Computed values

Q: What does GGA-PBEsol give for Na3SBr [R3c, #161]?
A: The mean atomic volume is 27 Å³/atom.

Task: estimate the r2SCAN, harmonic result for La2Ni2I [C2/m, #12].
Answer: frequency of the lowest-lying optic mode at the Brillouin-zone centre (r²SCAN, imaginary taken as negative) 22 cm⁻¹, max. phonon frequency at q = 0 (r2SCAN, without NAC) 229 cm⁻¹, lowest cell-doubling phonon frequency (r2SCAN, negative if imaginary) -10 cm⁻¹, phonon ω_min (r2SCAN, negative if imaginary, else 0) -10 cm⁻¹ and highest lattice vibrational frequency from the r2SCAN meta-GGA 229 cm⁻¹